DFT results

harmonic transition-state theory on RPBE//rev-vdW-DF2 gives the reaction Si2H6* → SiH3SiH2* + H* on Ni/Si-terminated NiSi(111) precovered with 1.9 Me-amd per nm² (1.54 nm² cell, Me-amd: N,N'-dimethylacetamidinate) (remark: the layer rearranges into a higher form than its reference, and a lower one may exist; the search may have missed a lower arrangement of the layer; getting through the layer probably has a higher barrier) a log10 of the backward rate constant in s⁻¹ (300 °C, per site at unit coverages) of -5.5 and a log10 of the reaction probability per collision from the gas (300 °C, if the layer doesn't block it) of -12.4. PBEsol on r2SCAN geometries predicts that Al impurity in nickel silicide (Ni$_{3}$Si) (Pm-3m) (rich limits set by the pure elements or spontaneous vacancies, ignoring other compounds) (remark: not checked against measurements; a lower, disordered structure isn't counted; this route is in doubt) has an equilibrium activation energy of diffusion as an interstitial, from its most stable site (Ni-rich) of 5.95 eV and an equilibrium activation energy of diffusion as an interstitial, from its most stable site (Si-rich) of 5.20 eV. r2SCAN predicts that Ba on Hf's site next to interstitial H in monoclinic HfO2 (P21/c) (net spin 1 μB at charge 0 and 0 μB at charge -1, in a metastable form at charge -1) (remark: one charge is never the lowest (negative U); from an extrapolated curve; such values missed their lab check) has a relaxation energy (charge 0, from the geometry of charge -1) of 0.90 eV and a Huang Rhys factor (charge 0, from the geometry of charge -1) of 40. LAK on r2SCAN geometries predicts that a Zn atom (bonded to 4 O; 3.60 Å from the defect) at an O vacancy with one H 2.4 Å away (charge -1; as H on metal; the missing O was bonded to 1 Ga and 3 Zn; the metals nearest to the vacant site are Zn at 1.6 Å, Ga at 1.8 Å, Zn at 2.0 Å, Zn at 2.5 Å and Zn at 3.5 Å) in amorphous oxide of Ga and Zn in the atomic ratio 1:2 (remark: such values missed their lab check; a learned potential made the glass; metals trap two of the electrons, and in HSE06 such forms are almost never as stable as charge +1) has a quadrupole coupling C_Q of ⁶⁷Zn of 47.4 MHz. LAK on r2SCAN geometries predicts that an O atom (bonded to 1 In and 2 Ga; 2.33 Å from the defect) at interstitial H (charge +1; as a hydroxyl; nearest metals Ga at 2.3 Å, In at 2.4 Å, Ga at 2.5 Å, In at 2.7 Å and Ga at 2.8 Å) in amorphous oxide of In and Ga in the atomic ratio 1:5 (remark: such values missed their lab check; a learned potential made the glass) has a quadrupole coupling C_Q of ¹⁷O of 5.38 MHz. r2SCAN+rVV10 on rescaled rev-vdW-DF2 geometries gives H filling a single Ni vacancy 4.4 Å beneath the δ-Ni$_{2}$Si(100) surface with Ni termination (axes b < a < c, H sits at the side of the vacancy, whose formation is included) (remark: the same calculation in rev-vdW-DF2 missed its lab check on pure metals; the clean slab may be magnetic) a substitution energy (H taken from gaseous ½ H2, Ni returned to ferromagnetic solid Ni) of 1.78 eV. r2SCAN on HSE06 geometries gives Pd on Al's site in α-Al2O3 (R-3c) (charge -1, spin 1, about C3 symmetry, nucleus: O with 4 Al at 1.85 to 1.99 Å, 4.77 Å from the atom with the most spin, mean of 3 alike) (remark: in a test radical the isotropic part was over 25% off the all-electron value) an isotropic ¹⁷O hyperfine coupling a of -1.60 MHz and an axial ¹⁷O hyperfine coupling b (A∥ = a + 2b) of -0.54 MHz. TASK gives O-on-As defect near the interface of Al$_{2}$O$_{3}$ on an As-terminated In$_{0.5}$Ga$_{0.5}$As(001) substrate (7.3 Å into the In0.5Ga0.5As from interface 1, the upper As-terminated (001) face of In0.5Ga0.5As against Al2O3, at a site bonded to 2 Ga + 2 In) (remark: one site in one model; the same calculation in HSE06 missed its lab check) an effective correlation energy U (charge 0) of -0.65 eV. RPBE on rescaled r2SCAN geometries predicts that a freestanding 1.12-nm-thick (101)-oriented thin film of intermetallic CuAl$_{2}$ (I4/mcm) (18 atomic layers, both faces Al-terminated and cut 0.34 Å above the next Cu layer, with 4.3 F atoms/nm² adsorbed in an ordered layer on the top face, 300 K, current along [010]) (remark: not checked against measurements) has a ballistic conductance per width (Fermi level shifted by -0.2 eV) of 9.27 G₀/nm, a ballistic conductance per width (Fermi level shifted by -0.1 eV) of 8.04 G₀/nm, a ballistic conductance per width (Fermi level shifted by +0.1 eV) of 7.48 G₀/nm and a ballistic conductance per width (Fermi level shifted by +0.2 eV) of 7.68 G₀/nm. optB88-vdW//rev-vdW-DF2 predicts that the reaction Al(CH3)2ClI* → Al(CH3)2Cl* + I* on Al/Cu-terminated η2-CuAl(001) (axes b < c < a) (remark: this method puts whole depositions too far uphill) has a reaction energy (each species adsorbed separately) of -0.30 eV. r2SCAN predicts that I at a vacancy trap on the Ti sublattice of titanium silicide (TiSi) (Pnma) (I next to 6 Si and 4 Ti, host Si displaced off the lattice sites, including the vacancy's formation, I taken from I2 gas, removed Ti referred to the pure element) (remark: not checked against measurements) has a solution energy (without zero-point energy) of 6.32 eV and a solution energy (with zero-point energy) of 6.34 eV. RPBE on rescaled r2SCAN geometries gives a freestanding 0.39-nm-thick (001)-oriented thin film of tungsten nitride (W$_{2}$N) (I4$_{1}$/amd) (6 atomic layers, both faces W-terminated and cut 0.14 Å above the next N layer, 300 K, current along the less conductive in-plane <100> axis) (remark: not checked against measurements) a ballistic conductance per width (Fermi level shifted by -0.2 eV) of 1.74 G₀/nm, a ballistic conductance per width (Fermi level shifted by -0.1 eV) of 1.17 G₀/nm, a ballistic conductance per width (Fermi level shifted by +0.1 eV) of 2.78 G₀/nm and a ballistic conductance per width (Fermi level shifted by +0.2 eV) of 2.81 G₀/nm. r2SCAN predicts that the Be-B pair (Be$_\text{i}$–B$_\text{Ga}$) in alpha-GaN (charge +2, Cs symmetry, atom: the defect's Be, with 4 N, 1 B and 3 Ga as neighbours) has a single-atom (Einstein) wavenumber (stiffest axis, with all other atoms held) of 736 cm-1, a single-atom (Einstein) wavenumber (middle axis, with all other atoms held) of 662 cm-1 and a single-atom (Einstein) wavenumber (softest axis, with all other atoms held) of 428 cm-1. r2SCAN+rVV10 gives antipolar orthorhombic Pbca ZrO$_{2}$ (clamped to the polar phase's (101) plane at +3% biaxial strain, in its own lowest orientation) a volume per cation site of 34.45 Å³ and a mean in-plane stress (positive if tensile) of 6.5 GPa. transition-state theory on HSE06-D3(BJ)//r2SCAN+rVV10 predicts that the reaction Si4H10(g) → Si2H5* + Si2H5* (dissociative adsorption; the two halves go to facing atoms of two dimer rows) at whichever two nearby dimer atoms give the lowest path (bare Ge and bare Ge) on clean Ge(001)-2×1 (2.56 nm² cell) (remark: r2SCAN+rVV10 missed its lab check on barriers; a lower path may exist) has a log10 of the rate constant of crossing the barrier in s⁻¹ (from the adsorbed state, 300 °C) of 3.4, a log10 of the rate constant of crossing the barrier in s⁻¹ (from the adsorbed state, 400 °C) of 4.8 and a log10 of the rate constant of crossing the barrier in s⁻¹ (from the adsorbed state, 500 °C) of 5.9. HSE06 predicts that a P vacancy near the interface of pseudomorphic In0.5Ga0.5P on GaAs(001) (3.5 Å into the In0.5Ga0.5P from interface 1, at a site bonded to 2 Ga + 2 In) (remark: one site in one model; this method missed its lab check) has a transition level above valence band of In0.5Ga0.5P (0/-1) of 1.20 eV and a transition level below conduction band of In0.5Ga0.5P (0/-1) of 0.56 eV.